Simulation summary

Crystal, Symmetry, Case, Method, Remark, Result, measured
trigonal hafnium tungsten nitride (HfWN₂), "P-3m1, no. 164", +0.5% biaxial strain in the (10-10) plane, DFT (PBE), -, N(E) within ~0.2 eV of EF 0.211 states/eV per atom; ⟨vF⟩ 4.208 10⁵ m/s, -
rhombohedral lithium silver indium silicide (Li₄AgInSi₂), "R-3m, no. 166", on the lattice of Li4AgInGe2, DFT (PBEsol), -, N(E) within ~0.2 eV of EF 0.332 states/eV per atom, -
TiNbRu2, P4/mmm, -, r2SCAN meta-GGA, -, N(E) within ~0.2 eV of EF 0.698 states/eV per atom; ⟨vF⟩ 3.676 10⁵ m/s, -
rhombohedral hafnium tungsten titanium carbide (HfWTi₃C₅), "R3m, no. 160", -, DFT (PBE), -, N(E) within ~0.2 eV of EF 0.237 states/eV per atom, -
tetragonal RuRhAl₂ intermetallic, "P4/mmm, no. 123", -, PW91, -, N(E) within ~0.2 eV of EF 0.387 states/eV per atom; ⟨vF⟩ 5.944 10⁵ m/s, -
cubic In₄NP₃, "P-43m, no. 215", -0.8% biaxial strain in the (001) plane, DFT (PBE), doubtful, N(E) within ~0.2 eV of EF 0.031 states/eV per atom, -
GaAl, Aem2, -, DFT (PBE), -, N(E) within ~0.2 eV of EF 0.167 states/eV per atom, -
orthorhombic SiSn, "Iba2, no. 45", -, DFT-LDA, -, N(E) within ~0.2 eV of EF 0.221 states/eV per atom, -
tetragonal NiZn, -, -, DFT (PBE), -, N(E) within ~0.2 eV of EF 0.310 states/eV per atom; ⟨vF⟩ 7.324 10⁵ m/s, -
monoclinic FeS₃SeTi₂, "Cm, no. 8", -, DFT (PBEsol), -, N(E) within ~0.2 eV of EF 0.556 states/eV per atom, -
hexagonal lanthanum germanide (LaGe₂), "P6/mmm, no. 191", -, DFT-LDA, -, N(E) within ~0.2 eV of EF 0.617 states/eV per atom; ⟨vF⟩ 6.021 10⁵ m/s, -
Zr2AgC, P63/mmc, -0.5% biaxial strain in the (0001) plane, DFT (PBEsol), -, N(E) within ~0.2 eV of EF 0.787 states/eV per atom; total energy per atom referenced to zero strain 0.659 meV/atom; mean in-plane normal stress in the tension-positive convention -1.352 GPa, -
rhombohedral niobium nitride (Nb₃N₂), "R-3m, no. 166", on the lattice of Hf3N2, DFT (PBEsol), -, N(E) within ~0.2 eV of EF 0.499 states/eV per atom, -
rock-salt NZr, "Fm-3m, no. 225", "+2.4% biaxial strain in the (001) plane, other dimensions held", r2SCAN meta-GGA, -, N(E) within ~0.2 eV of EF 0.343 states/eV per atom; ⟨vF⟩ 9.903 10⁵ m/s; total energy per atom referenced to zero strain 26.34 meV/atom; mean in-plane normal stress in the tension-positive convention 13.85 GPa, -
cubic gallium nitride (Ga₄N), "Pm-3m, no. 221", -, DFT (PBE), -, N(E) within ~0.2 eV of EF 0.480 states/eV per atom, -
C54 TiSi2, Fddd, -, rSCAN, -, N(E) within ~0.2 eV of EF 0.335 states/eV per atom, -
L12 FePt₃, "Pm-3m, no. 221", -, DFT (PBEsol), not the ground state, N(E) within ~0.2 eV of EF 1.059 states/eV per atom; ⟨vF⟩ 3.188 10⁵ m/s; degree of spin polarisation around EF -35.46 %; largest atomic spin magnetic moment 3.329 μB, ordered moment = 3.3 μB (for Fe)
B1 CHf, -, at 15 GPa, DFT (PBEsol), -, N(E) within ~0.2 eV of EF 0.142 states/eV per atom; ħω_p (directional average) 3.534 eV; direction-averaged resistivity scaling figure of merit (ρ0λ) 27.91 10⁻¹⁶ Ω m², -
tetragonal CNTaTi, "P4/mmm, no. 123", -, r2SCAN+rVV10, -, N(E) within ~0.2 eV of EF 0.333 states/eV per atom; ⟨vF⟩ 8.315 10⁵ m/s, -
TaSiGe, F222, -, DFT-LDA, -, N(E) within ~0.2 eV of EF 0.279 states/eV per atom, -
hexagonal chromium antimonide (CrSb), "P6₃/mmc, no. 194", on the lattice of CrAs, DFT (PBEsol), doubtful, N(E) within ~0.2 eV of EF 0.695 states/eV per atom; ⟨vF⟩ 3.146 10⁵ m/s, -
Heusler AlAu₂Mn, -, -, DFT (PBEsol), -, N(E) within ~0.2 eV of EF 0.390 states/eV per atom; ⟨vF⟩ 8.012 10⁵ m/s; degree of spin polarisation around EF -24.19 %; largest atomic spin magnetic moment 3.605 μB, -
trigonal AlAs₂Ga₂InN₂, "P3m1, no. 156", -, RPBE+D3, -, N(E) within ~0.2 eV of EF 0.182 states/eV per atom, -
trigonal vanadium tin selenide (VSnSe₄), "P-3m1, no. 164", -, DFT-LDA, -, N(E) within ~0.2 eV of EF 0.476 states/eV per atom; degree of spin polarisation around EF 69.81 %; largest atomic spin magnetic moment 1.409 μB, -
Zr2Al, I4/mcm, +1.6% biaxial strain in the (001) plane, DFT (PBE), -, N(E) within ~0.2 eV of EF 1.067 states/eV per atom, -
trigonal HfN₃SiZr, "P3m1, no. 156", -, DFT-LDA, -, N(E) within ~0.2 eV of EF 0.324 states/eV per atom, -
Ta3Nb2C5, C2/m, -, WC, -, N(E) within ~0.2 eV of EF 0.331 states/eV per atom, -
Fe2Co2BC, Pm, +1.5% uniaxial strain along [100], DFT (PBEsol), -, N(E) within ~0.2 eV of EF 0.863 states/eV per atom; degree of spin polarisation around EF -55.17 %; largest atomic spin magnetic moment 1.689 μB; total energy per atom referenced to zero strain 1.058 meV/atom; stress along the uniaxial loading direction (positive for tension) 2.329 GPa, -
orthorhombic hafnium molybdenum ruthenium silicide (Hf₂MoRu₃Si₃), "Amm2, no. 38", -, r2SCAN meta-GGA, -, N(E) within ~0.2 eV of EF 0.554 states/eV per atom, -
orthorhombic SrCuPt intermetallic, "Imma, no. 74", -, DFT (PBE), -, N(E) within ~0.2 eV of EF 0.262 states/eV per atom, -
tetragonal cobalt zirconium silicide (Co₂ZrSi₂), "I4/mmm, no. 139", -, LDA (VWN), -, N(E) within ~0.2 eV of EF 0.549 states/eV per atom, -
trigonal RuPt₂ intermetallic, "P-3m1, no. 164", -, AM05, -, N(E) within ~0.2 eV of EF 1.336 states/eV per atom; ⟨vF⟩ 4.056 10⁵ m/s, -